Simulation summary

transition-state theory on rev-vdW-DF2//r2SCAN+rVV10 gives the reaction thiophene → C4H4S* (with its ring open) on pristine (100) surface of TiN (lateral cell area 1.16 nm², under 10 Pa of gas) (remark: this method missed its lab check on sticking probabilities) an Arrhenius activation energy of the surface reaction starting from the adsorbed state at 250 °C of 0.82 eV, a common logarithm of the forward reaction rate coefficient (per second, from the adsorbed state) at 250 °C of 5.8, a log10 of the reverse rate constant in s⁻¹ at 250 °C of 8.8 and a log10 of the site-normalized forward reaction rate in s⁻¹ at 250 °C, treating the reaction as irreversible of 0.3. transition-state theory on rev-vdW-DF2//r2SCAN+rVV10 gives the reaction [C6H5N]H* + AlMe3 → [C6H5N]AlMe2* + CH4 (AlMe3 = trimethylaluminium) at a full inhibitor layer of aniline (bound by aniline + OH* → C6H6N* + H2O; 4.5 per nm²), less one molecule per cell, on OH-terminated amorphous Al2O3 (7.2 OH nm⁻²) (lateral cell area 1.11 nm², under 10 Pa of gas) (remark: not checked against measurements; one patch of a glass that a learned potential made; the slab has a lower form; with estimated vibrations) an Arrhenius activation energy of the surface reaction starting from the adsorbed state at 250 °C of 0.85 eV, a common logarithm of the forward reaction rate coefficient (per second, from the adsorbed state) at 250 °C of 1.0, a log10 of the reverse rate constant in s⁻¹ at 250 °C of 0.4 and a base-10 logarithm of the reactive sticking coefficient, 250 °C of -7.9. transition-state theory on rev-vdW-DF2//r2SCAN+rVV10 gives the reaction Hf(NMe2)4 → C8H23HfN4* + H* (by C-H scission; Hf(NMe2)4 = tetrakis(dimethylamido)hafnium) at a full inhibitor layer of acetic acid (bound by AcOH → C2H3O2* + ½ H2; 7.4 per nm²) on bare (110) face of tungsten (lateral cell area 1.48 nm², under 10 Pa of gas) (remark: not checked against measurements; the inhibitors move aside, over an unknown barrier; with estimated vibrations) an Arrhenius activation energy of the surface reaction starting from the adsorbed state at 250 °C of 2.75 eV, a common logarithm of the forward reaction rate coefficient (per second, from the adsorbed state) at 250 °C of -18.0, a log10 of the reverse rate constant in s⁻¹ at 250 °C of 1.4 and a base-10 logarithm of the reactive sticking coefficient, 250 °C of -33.3. transition-state theory on HSE06-D3(BJ)//r2SCAN+rVV10 gives the reaction OH* + aniline → NHPh* + H2O on hydroxyl-covered hexagonal La2O3(0001) (OH coverage 10.0 nm⁻²) (lateral cell area 1.20 nm², under 10 Pa of gas) (remark: r2SCAN+rVV10 missed its lab check on sticking probabilities; includes a rearrangement of the surface; the slab has a lower form; the surface has many forms, and lower ones may exist) an Arrhenius activation energy of the surface reaction starting from the adsorbed state at 250 °C of 0.25 eV and a common logarithm of the forward reaction rate coefficient (per second, from the adsorbed state) at 250 °C of 10.2. transition-state theory on rev-vdW-DF2//r2SCAN+rVV10 predicts that the reaction MoOF4 → MoF4* + O* on bare (111) face of platinum (lateral cell area 1.07 nm², under 10 Pa of gas) (remark: this method missed its lab check on sticking probabilities; its electronic state is in doubt; with estimated vibrations) has an Arrhenius activation energy of the surface reaction starting from the adsorbed state at 250 °C of 1.34 eV, a common logarithm of the forward reaction rate coefficient (per second, from the adsorbed state) at 250 °C of -0.8, a log10 of the reverse rate constant in s⁻¹ at 250 °C of 5.9 and a log10 of the site-normalized forward reaction rate in s⁻¹ at 250 °C, treating the reaction as irreversible of -9.8. transition-state theory on r2SCAN+rVV10 predicts that the reaction [CH3S]* + MoCl5 → Cl* + [CH3S]MoCl4 at a full inhibitor layer of methanethiol (bound by MeSH → CH3S* + ½ H2; 7.8 per nm²) on bare Mo(110) (1.54 nm² cell, gas at 10 Pa) (remark: not checked against measurements; each molecule is taken to wait as the bound ion; from a constrained structure, not a true saddle; the adsorbed precursor is ionized, so this holds only at about one per cell; with estimated vibrations) has an Arrhenius activation energy of the surface reaction starting from the adsorbed state at 400 °C of 1.76 eV, a log10 of the first-order pre-exponential factor for reaction of the adsorbed species in s⁻¹ at 400 °C of 12.0 and a common logarithm of the forward reaction rate coefficient (per second, from the adsorbed state) at 400 °C of -1.2. transition-state theory on r2SCAN+rVV10 gives the reaction Hf(NMe2)4 → HfC8H24N4(H)* (in which the surface's O-H bond parts, with what it took from the surface in brackets; Hf(NMe2)4 = tetrakis(dimethylamido)hafnium) at a full inhibitor layer of hexamethyldisilazane (bound by SiMe3(NHSiMe3) + H* → SiC3H9* + SiC3H11N; 2.5 per nm²) on OH-terminated amorphous HfO2 (6.7 OH nm⁻²) (lateral cell area 1.19 nm², under 10 Pa of gas) (remark: not checked against measurements; one patch of a glass that a learned potential made; with estimated vibrations) an Arrhenius activation energy of the surface reaction starting from the adsorbed state at 250 °C of 0.28 eV, a log10 of the first-order pre-exponential factor for reaction of the adsorbed species in s⁻¹ at 250 °C of 10.8, a common logarithm of the forward reaction rate coefficient (per second, from the adsorbed state) at 250 °C of 8.1 and a log10 of the site-normalized forward reaction rate in s⁻¹ at 250 °C, treating the reaction as irreversible of -2.3. transition-state theory on HSE06-D3(BJ)//r2SCAN+rVV10 predicts that the reaction O-H* + Zr(NMe2)4 → O-Zr(NMe2)3* + HNMe2 (Zr(NMe2)4 = tetrakis(dimethylamido)zirconium) at a full inhibitor layer of (dimethylamino)trimethylsilane (bound by SiMe3(NMe2) + H* → SiC3H9* + C2H7N; 2.8 per nm²) on OH-terminated amorphous SiO2 (4.1 OH nm⁻²) (lateral cell area 1.45 nm², under 10 Pa of gas) (remark: not checked against measurements; one patch of a glass that a learned potential made; the slab has a lower form; with estimated vibrations) has an Arrhenius activation energy of the surface reaction starting from the adsorbed state at 250 °C of 1.64 eV, a common logarithm of the forward reaction rate coefficient (per second, from the adsorbed state) at 250 °C of -7.1, a log10 of the reverse rate constant in s⁻¹ at 250 °C of 5.8 and a base-10 logarithm of the reactive sticking coefficient, 250 °C of -19.7. transition-state theory on rev-vdW-DF2//r2SCAN+rVV10 gives the reaction CoCp(CO)2 → Co(C5H5)(CO)* + CO* (CoCp(CO)2 = dicarbonyl(cyclopentadienyl)cobalt) at a full inhibitor layer of aniline (bound by aniline → C6H6N* + ½ H2; 1.9 per nm²), less one molecule per cell, on bare (0001) face of ruthenium (lateral cell area 1.57 nm², under 10 Pa of gas) (remark: not checked against measurements; with estimated vibrations) an Arrhenius activation energy of the surface reaction starting from the adsorbed state at 250 °C of 0.51 eV, a common logarithm of the forward reaction rate coefficient (per second, from the adsorbed state) at 250 °C of 8.1, a log10 of the reverse rate constant in s⁻¹ at 250 °C of 4.8 and a log10 of the site-normalized forward reaction rate in s⁻¹ at 250 °C, treating the reaction as irreversible of 4.2. transition-state theory on optB88-vdW//r2SCAN+rVV10 predicts that the reaction Ru(chd)(CO)3 → RuC8H7O2* + H* + CO* (in which further bonds part too; Ru(chd)(CO)3 = tricarbonyl(1,3-cyclohexadiene)ruthenium) on bare Cu(111) (0.88 nm² cell, gas at 10 Pa) (remark: r2SCAN+rVV10 missed its lab check on sticking probabilities; a lower, reacted state exists; with estimated vibrations) has an Arrhenius activation energy of the surface reaction starting from the adsorbed state at 250 °C of 1.27 eV, a common logarithm of the forward reaction rate coefficient (per second, from the adsorbed state) at 250 °C of 2.2 and a base-10 logarithm of the reactive sticking coefficient, 250 °C of -10.3. transition-state theory on ωB97M-V//r2SCAN+rVV10 predicts that the reaction N-H* + Ru(EtCp)(dmpd) → N-Ru(EtCp)* + Hdmpd (Ru(EtCp)(dmpd) = (2,4-dimethylpentadienyl)(ethylcyclopentadienyl)ruthenium) on a-Si3N4 surface bearing 4.3 NH2 groups and 4.3 NH groups per nm² (lateral cell area 1.16 nm², under 10 Pa of gas) (remark: r2SCAN+rVV10 missed its lab check on sticking probabilities; crowded by its periodic images; its edge-sharing tetrahedra may be unusually reactive; one patch of a glass that a learned potential made; the saddle may be that of another motion; the slab has a lower form) has an Arrhenius activation energy of the surface reaction starting from the adsorbed state at 250 °C of 1.56 eV, a common logarithm of the forward reaction rate coefficient (per second, from the adsorbed state) at 250 °C of -1.5, a log10 of the reverse rate constant in s⁻¹ at 250 °C of 7.5 and a log10 of the site-normalized forward reaction rate in s⁻¹ at 250 °C, treating the reaction as irreversible of -6.0. transition-state theory on r2SCAN+rVV10 gives the reaction Hf(NMe2)4 → Hf(NMe2)3* + NMe2* (Hf(NMe2)4 = tetrakis(dimethylamido)hafnium) at a full inhibitor layer of acetic acid (bound by AcOH → C2H3O2* + ½ H2; 6.8 per nm²), less one molecule per cell, on bare (0001) face of cobalt (lateral cell area 1.47 nm², under 10 Pa of gas) (remark: not checked against measurements; from a constrained structure, not a true saddle; the top may be a constrained point on the way into the layer; with estimated vibrations) an Arrhenius activation energy of the surface reaction starting from the adsorbed state at 250 °C of 0.51 eV, a log10 of the first-order pre-exponential factor for reaction of the adsorbed species in s⁻¹ at 250 °C of 12.1, a common logarithm of the forward reaction rate coefficient (per second, from the adsorbed state) at 250 °C of 7.2, a log10 of the reverse rate constant in s⁻¹ at 250 °C of 10.2 and a log10 of the site-normalized forward reaction rate in s⁻¹ at 250 °C, treating the reaction as irreversible of -3.0.